Computed values

| formula | case | theory | remark | result |
|---|---|---|---|---|
| an O vacancy with added 2 H near the interface of amorphous HfO2 on amorphous Al2O3 | 0.1 Å into the amorphous Al2O3 from interface 1 | hybrid DFT (HSE06) | one site in one model; a nearby site is lower; a lower state of another sort isn't counted; not checked against measurements | binding energy (positive if bound) relative to 2 free H atoms (charge +1 before and after) 4.35 eV |
| an O vacancy with added 2 H near the interface of amorphous La2O3 on amorphous HfO2 | 0.5 Å into the amorphous HfO2 from interface 1 | HISS | one site in one model; a lower structure may be missing; the passivant doesn't stay bonded at the defect; includes a wider rearrangement of the stack; its depth differs with its charge; not checked against measurements | binding energy (positive if bound) relative to 2 free H atoms (Fermi level at the VBM of amorphous La2O3) 11.25 eV; binding energy (positive if bound) relative to 2 free H atoms (Fermi level at mid-gap of amorphous La2O3) 5.89 eV |
| N vacancy with added 2 H near the interface of pseudomorphic Al0.25Ga0.75N on GaN(0001) | 1.0 Å into the Al0.25Ga0.75N from interface 1, the Ga face, (0001), of GaN against Al0.25Ga0.75N | hybrid DFT (HSE06) | one site in one model; not checked against measurements | binding energy (positive if bound) relative to 2 free H atoms (charge +3 before and after) 5.14 eV; binding energy (positive if bound) relative to 2 free H atoms (charge +2 before and after) 3.36 eV; binding energy (positive if bound) relative to 2 free H atoms (charge +1 before and after) 4.06 eV; binding energy (positive if bound) relative to 2 free H atoms (charge 0 before and after) 3.80 eV; binding energy (positive if bound) relative to 2 free H atoms (charge -1 before and after) 3.80 eV; binding energy (positive if bound) relative to 2 free H atoms (Fermi level at the VBM of GaN) 5.14 eV |
| Si vacancy with added 2 H near the interface of pseudomorphic Si0.75Ge0.25 on Si(001) | z = 3.4 Å into Si, with z = 0 at interface 1 | hybrid DFT (HSE06) | one site in one model; not checked against measurements | binding energy (positive if bound) relative to 2 free H atoms (charge +2 before and after) 5.81 eV; binding energy (positive if bound) relative to 2 free H atoms (charge +1 before and after) 5.99 eV; binding energy (positive if bound) relative to 2 free H atoms (charge -1 before and after) 5.98 eV; binding energy (positive if bound) relative to 2 free H atoms (charge -2 before and after) 5.55 eV; binding energy (positive if bound) relative to 2 free H atoms (Fermi level at the CBM of Si0.75Ge0.25) 5.67 eV |
| an N vacancy with added 2 H near the interface of Al2SiO5 on GaN(0001) | 1.5 Å into the GaN from interface 1, the Ga face, (0001), of GaN against Al2SiO5 | DFT (r2SCAN) | one site in one model; its depth differs with its charge; not checked against measurements | binding energy (positive if bound) relative to 2 free H atoms (charge 0 before and after) 4.81 eV; binding energy (positive if bound) relative to 2 free H atoms (charge -1 before and after) 4.29 eV |
| an O vacancy with added 2 H near the interface of orthorhombic Hf0.5Zr0.5O2(100) on amorphous SiO2 | 5.7 Å into the amorphous SiO2 from interface 1 | HISS | one site in one model; includes a wider rearrangement of the stack; not checked against measurements | binding energy (positive if bound) relative to 2 free H atoms (charge +2 before and after) 6.69 eV; binding energy (positive if bound) relative to 2 free H atoms (charge +1 before and after) 4.19 eV; binding energy (positive if bound) relative to 2 free H atoms (Fermi level at mid-gap of orthorhombic Hf0.5Zr0.5O2) 6.69 eV |
| defect complex V_O + 2 H near the heterointerface of an amorphous HfO$_{2}$ film on amorphous SiO$_{2}$ | a-SiO$_{2}$ side of interface 1, d = 1.5 Å | DFT (r2SCAN) | one site in one model; the passivant doesn't stay bonded at the defect; includes a wider rearrangement of the stack; an unsure charge correction; its depth differs with its charge; not checked against measurements | binding energy (positive if bound) relative to 2 free H atoms (Fermi level at the VBM of amorphous HfO2) 8.59 eV |
| defect complex V_O + 2 H near the heterointerface of an amorphous SiO$_{2}$ film on amorphous InGaZnO$_{4}$ | a-SiO$_{2}$ side of interface 1, d = 5.6 Å | HISS | one site in one model; includes a wider rearrangement of the stack; an unsure charge correction; the passivant doesn't stay bonded at the defect; not checked against measurements | binding energy (positive if bound) relative to 2 free H atoms (Fermi level at the VBM of amorphous InGaZnO4) 10.47 eV; binding energy (positive if bound) relative to 2 free H atoms (Fermi level at mid-gap of amorphous InGaZnO4) 6.91 eV |
| O vacancy with added 2 H near the interface of SiO2 on Si(001) (model 2) | a-SiO$_{2}$ side of interface 1, d = 1.4 Å | DFT (r2SCAN) | one site in one model; not checked against measurements | binding energy (positive if bound) relative to 2 free H atoms (charge 0 before and after) 5.20 eV; binding energy (positive if bound) relative to 2 free H atoms (Fermi level at the VBM of Si) 5.20 eV; binding energy (positive if bound) relative to 2 free H atoms (Fermi level at mid-gap of Si) 5.20 eV; binding energy (positive if bound) relative to 2 free H atoms (Fermi level at the CBM of Si) 5.20 eV |
| V_N + 2H defect close to the interface of SiO$_{2}$ on the polar faces of GaN | depth 1.3 Å in the GaN, Ga-polar (0001) face against SiO$_{2}$, interface 1 | DFT (r2SCAN) | one site in one model; the defect moves or rebonds away from this site; includes a wider rearrangement of the stack; an unsure charge correction; the passivant doesn't stay bonded at the defect; its depth differs with its charge; not checked against measurements | binding energy (positive if bound) relative to 2 free H atoms (charge +3 before and after) 3.79 eV; binding energy (positive if bound) relative to 2 free H atoms (charge +2 before and after) 4.86 eV; binding energy (positive if bound) relative to 2 free H atoms (Fermi level at the VBM of GaN) 5.51 eV |
| an O vacancy with added 2 H near the interface of amorphous Al2O3 on SnO(001) | 2.7 Å into the SnO from interface 1 | HSE06+D3(BJ) | one site in one model; includes a wider rearrangement of the stack; the passivant doesn't stay bonded at the defect; not checked against measurements | binding energy (positive if bound) relative to 2 free H atoms (charge +1 before and after) 4.53 eV |
| complex of one oxygen vacancy and 2 hydrogen atoms near the interface of amorphous SiO$_{2}$ with the β-Ga$_{2}$O$_{3}$($\bar{2}$01) substrate | depth 1.0 Å in β-Ga$_{2}$O$_{3}$ (from interface 1) | DFT (r2SCAN) | one site in one model; the passivant doesn't stay bonded at the defect; includes a wider rearrangement of the stack; not checked against measurements | binding energy (positive if bound) relative to 2 free H atoms (Fermi level at the VBM of β-Ga2O3) 8.08 eV |
| a Si vacancy with added 2 H near the interface of HfO2/SiO2 on Si(001) | 3.0 Å into the Si from interface 1, the upper (001) face of Si against SiO2 | hybrid DFT (HSE06) | one site in one model; a nearby site is lower; a lower state of another sort isn't counted; not checked against measurements | binding energy (positive if bound) relative to 2 free H atoms (charge +1 before and after) 6.20 eV; binding energy (positive if bound) relative to 2 free H atoms (charge 0 before and after) 6.35 eV; binding energy (positive if bound) relative to 2 free H atoms (charge -1 before and after) 6.02 eV; binding energy (positive if bound) relative to 2 free H atoms (Fermi level at the VBM of Si) 6.25 eV; binding energy (positive if bound) relative to 2 free H atoms (Fermi level at mid-gap of Si) 6.35 eV |
| an O vacancy with added 2 H near the interface of amorphous La2O3 on amorphous SiO2 | 0.5 Å into the amorphous La2O3 from interface 1 | HISS | one site in one model; a nearby site is lower; a lower state of another sort isn't counted; includes a wider rearrangement of the stack; a lower structure may be missing; the passivant doesn't stay bonded at the defect; an unsure charge correction; not checked against measurements | binding energy (positive if bound) relative to 2 free H atoms (Fermi level at the VBM of amorphous La2O3) 12.01 eV; binding energy (positive if bound) relative to 2 free H atoms (Fermi level at mid-gap of amorphous La2O3) 6.66 eV |
| O vacancy decorated with 2 H atoms in the interfacial region of amorphous SiO$_{2}$ on monolayer MoS$_{2}$ | a-SiO$_{2}$ side of interface 1, d = 1.8 Å | HSE06+D3(BJ) | one site in one model; not checked against measurements | binding energy (positive if bound) relative to 2 free H atoms (charge 0 before and after) 6.30 eV; binding energy (positive if bound) relative to 2 free H atoms (Fermi level at mid-gap of monolayer MoS2) 6.30 eV; binding energy (positive if bound) relative to 2 free H atoms (Fermi level at the CBM of monolayer MoS2) 6.30 eV |
| S vacancy decorated with 2 H atoms in the interfacial region of amorphous HfO$_{2}$ on monolayer MoS$_{2}$ | 1.5 Å inside the MoS$_{2}$ monolayer, measured from interface 1 | r²SCAN+rVV10 | one site in one model; a nearby site is lower; a lower state of another sort isn't counted; a broken-symmetry spin state; its depth differs with its charge; not checked against measurements | binding energy (positive if bound) relative to 2 free H atoms (charge -1 before and after) 5.20 eV; binding energy (positive if bound) relative to 2 free H atoms (Fermi level at the CBM of monolayer MoS2) 5.55 eV |